Calculated properties

DFT (r2SCAN) predicts that the (10-10) facet of hexagonal ZnAl2Rh2O7 [P63mc, hexagonal] has an electron work function of 5.7 eV.
DFT (PBEsol) gives NbN on nitride planes Al·Al·Al·Al·Al·Ga·Ga·Ga·Ga on GaN at +0% strain, In in channel plane 2 (remark: planes in order from the GaN) a sheet carrier density of 11.7 10¹²/cm², an average potential barrier height of 1.31 eV, a minimum rumpling of a nitride plane of 0.57 Å, a depth of the two-dimensional electron system (2DES) of 3.69 Å and an intersubband energy separation ΔE of 0.808 eV.
hybrid DFT (HSE06) gives orthorhombic RbGeI3 [Pna21, orthorhombic] a calculated energy band gap of 2.0 eV.
r2SCAN, with faces that a learned potential relaxed and DFT didn't gives hexagonal BaCdOSe [P63mc, hexagonal] (face: (1 1 6)) a nanoparticle formation energy ΔE_f at a size of 5 nm, using slab models relaxed only with a machine-learned interatomic potential of -1.738 eV/atom.
DFT (r2SCAN) gives Pt3B [P-31m] a net magnetic moment μ of 0.0 Bohr magnetons per atom.
DFT (r2SCAN) predicts that tetragonal GdThCN [P4/mmm, tetragonal] has a mass per unit volume of 9.99 g/cm³, an energy relative to competing phases of 36 meV/atom, a cohesive energy E_c of 6.65 eV/atom and a density of states at the Fermi energy of 0.24 per eV per atom.
Our DFT code (PBEsol) predicts that SiO2: α-quartz with 1 C and 3 N added, and 2 O removed, structure ca518f has a total energy change from the initial state of -4.94 eV.
VASP (PBEsol with hybrid band edges) predicts that Ge:Ga ([Ga] = 10^20.11 cm⁻³) grown at 900 °C (remark: in holes, at the solubility limit) has a log10 doping limit (cm⁻³) of 20.67.